DFT-HSE06 run on C4 Ti1 W3 (Amm2) finished: calculated electronic band gap = 0.0 eV
DD-RSH-CAM run on Hf2TiSnC4 (P3m1) finished: calculated electronic band gap = 1.6 eV